With HSE06 hybrid DFT, we obtain for CaRu$_2$BPb$_2$ (space group P4/mmm) (at the lattice parameters of CaRu$_2$BGe$_2$) a calculated band gap of 0.00 eV.

With r2SCAN meta-GGA, we obtain for LiAgAl$_2$Se$_4$ (space group I-4) an elastic constant C13 of 41.87 GPa, an elastic constant C33 of 61.74 GPa, an elastic constant C44 of 27.34 GPa, a Poisson's ratio (Hill average) of 0.324, a longitudinal speed of sound in a polycrystal of 4.199 km/s and a transverse speed of sound in a polycrystal of 2.143 km/s.

Calculations on YRu (space group R-3m) with HSE06 hybrid DFT yield a density of states within about 0.2 eV of the Fermi level of 0.559 states/eV per atom, a mean Fermi velocity of 6.588 10⁵ m/s, a shear modulus (Hill average) of 28.80 GPa, a Young's modulus (Hill average) of 79.09 GPa, an energy relative to the CsCl type structure of 413.2 meV/atom and a Poisson's ratio (Hill average) of 0.373.

Calculations on Ta3Pt2 (space group I4/mmm) with r2SCAN meta-GGA yield a volume of 17.0 Å³ per atom.

Calculations on Mg2Mn2S3Te (space group R3m) with MACE-MPA-0+D3(BJ) (machine-learned potential) yield a shear modulus (Hill average) of 9.77 GPa, a Young's modulus (Hill average) of 27.25 GPa, an elastic constant C11 of 65.56 GPa, an elastic constant C12 of 41.16 GPa, an elastic constant C13 of 27.87 GPa and an elastic constant C33 of 64.97 GPa.

Calculations on Nb5Ir (space group Cmmm) (at 4 GPa) with DFT-LDA yield a density of states within about 0.2 eV of the Fermi level of 0.596 states/eV per atom.

Calculations on MoCu$_3$Al$_6$ (space group P3m1) with SevenNet-0 (machine-learned potential) yield a bulk modulus of 98 GPa.

With DFT (PBEsol), we obtain for CoNi$_5$Cu$_4$ (space group P4/mmm) (uniaxially strained by -2.4% along [100]) a calculated band gap of 0.00 eV.